Calculated properties

detailed balance with unit sticking on rev-vdW-DF2 run on adsorbed HI on the Al/Cu-terminated (001) facet of the η2 phase of CuAl (lattice parameters a > c > b) (remark: this method missed its lab check on binding energies; some starts fell apart, so it may be short-lived) finished: log10(k_des/s⁻¹) at 200 °C = 10.9, log10(k_des/s⁻¹) at 300 °C = 11.5, log10(k_des/s⁻¹) at 400 °C = 11.8
detailed balance with unit sticking on r2SCAN+rVV10//rev-vdW-DF2 run on CH3CH(CH3)NC(CH3)NC(CH3)CH3 adsorbed on Al/Cu-terminated θ-CuAl2 (101) slab (remark: the same calculation in rev-vdW-DF2 missed its lab check on binding energies) finished: log10(k_des/s⁻¹) at 200 °C = -6.4, log10(k_des/s⁻¹) at 300 °C = -1.7, log10(k_des/s⁻¹) at 400 °C = 1.5
detailed balance with unit sticking on r2SCAN+rVV10//rev-vdW-DF2 run on Ru(Me-amd)2(CO)2 adsorbed on Al/Ru-terminated RuAl(110), Me-amd: N,N'-dimethylacetamidinate (remark: the same calculation in rev-vdW-DF2 missed its lab check on binding energies; some starts fell apart, so it may be short-lived; the slab's lower magnetic state isn't used) finished: log10(k_des/s⁻¹) at 200 °C = -26.3, log10(k_des/s⁻¹) at 300 °C = -17.2, log10(k_des/s⁻¹) at 400 °C = -10.9
detailed balance with unit sticking on rev-vdW-DF2 run on cyclo-CH2CH2CH2CH2CHCH adsorption structure on Ir(100) (remark: this method missed its lab check on binding energies) finished: log10(k_des/s⁻¹) at 200 °C = -1.5, log10(k_des/s⁻¹) at 300 °C = 1.8, log10(k_des/s⁻¹) at 400 °C = 4.1
detailed balance with unit sticking on r2SCAN+rVV10//rev-vdW-DF2 run on AlCpCl2 adsorbed on Al-terminated Ni2Al3(10-11) (remark: the same calculation in rev-vdW-DF2 missed its lab check on binding energies) finished: log10(k_des/s⁻¹) at 200 °C = -8.8, log10(k_des/s⁻¹) at 300 °C = -4.4, log10(k_des/s⁻¹) at 400 °C = -1.4
detailed balance with unit sticking on r2SCAN+rVV10//rev-vdW-DF2 run on Al(CH3CH(CH2)CH3)2(CH2CHCH2) on Al-terminated NiAl(100) (remark: the same calculation in rev-vdW-DF2 missed its lab check on binding energies) finished: log10(k_des/s⁻¹) at 200 °C = -15.5, log10(k_des/s⁻¹) at 300 °C = -9.3, log10(k_des/s⁻¹) at 400 °C = -5.1
detailed balance with unit sticking on optB88-vdW//rev-vdW-DF2 run on Al(CH3CH(CH2)CH3)Br2 adsorbed on the Al-terminated (110) surface of D0₂₃ ZrAl3 (remark: the same calculation in rev-vdW-DF2 missed its lab check on binding energies) finished: log10(k_des/s⁻¹) at 200 °C = -4.8, log10(k_des/s⁻¹) at 300 °C = -0.9, log10(k_des/s⁻¹) at 400 °C = 1.9
detailed balance with unit sticking on r2SCAN+rVV10//rev-vdW-DF2 run on SiCl2F2 on the Ni/Si-terminated NiSi(010) surface (b < a < c setting) (remark: the same calculation in rev-vdW-DF2 missed its lab check on binding energies) finished: log10(k_des/s⁻¹) at 200 °C = 12.6, log10(k_des/s⁻¹) at 300 °C = 13.1, log10(k_des/s⁻¹) at 400 °C = 13.4
detailed balance with unit sticking on optB88-vdW//rev-vdW-DF2 run on SiF3CH3 adsorbed on the Co/Si-terminated CoSi2(110) surface (remark: the same calculation in rev-vdW-DF2 missed its lab check on binding energies) finished: log10(k_des/s⁻¹) at 200 °C = 11.9, log10(k_des/s⁻¹) at 300 °C = 12.4, log10(k_des/s⁻¹) at 400 °C = 12.7